Computed values

When the (123) surface of Fe2Co3Ge (Immm) is calculated with DFT (r2SCAN), the E_vac − EF is 4.78 eV.

We ran DFT (r2SCAN) on YMg3Ru (Pnma) and found that its crystallographic density Dx is 3.96 g/cm3, its energy relative to competing phases is 46 meV/atom, its atomization energy per atom is 3.24 eV atom⁻¹ and its total DOS at the Fermi energy is 0.58 per eV per atom.

We ran r2SCAN+rVV10 on CCPS (CuCrP2S6) (P21/c) (remark: the magnetic order is undecided) and found that its net magnetic moment μ is 0.00 μB per atom.

When DyBiBr6 (C2) is calculated with rev-vdW-DF2, the ΔHf is -1.31 eV atom⁻¹.

We ran r2SCAN+rVV10 on wurtz-stannite Li2CdGeO4 and found that its bulk modulus K is 86 GPa.

We ran DFT (r2SCAN) on ZnAl2GeN4 (Pmn21) and found that its crystallographic density Dx is 4.73 g/cm3, its energy relative to competing phases is -3 meV/atom and its atomization energy per atom is 4.94 eV atom⁻¹.

We ran DFT (r2SCAN) on MnFeCo2 (P4/mmm) and found that its bulk modulus K is 190 GPa.

We ran DFT (r2SCAN) on HfCuAl (Amm2) and found that its crystallographic density Dx is 9.41 g/cm3, its energy relative to competing phases is 58 meV/atom, its atomization energy per atom is 5.00 eV atom⁻¹ and its total DOS at the Fermi energy is 0.55 per eV per atom.